Computed values

A C atom (in C2H4; bonded to 2 H and C, and to O of the surface) of reacted C2H4 (inserted into a surface Si-O bond) on amorphous SiO2 with 4.1 OH per nm² (coverage 0.69 per nm²) was studied in PBEsol ΔSCF on r2SCAN+rVV10 geometries (remark: its lab check passed, but had no case like this; one small patch, and a learned potential made the glass; the surface is metastable, as it has a lower form; other products may be lower), where its C 1s binding energy (referenced to the vacuum level of the adsorbate-free surface, calibrated to one measured line) equals 292.40 eV.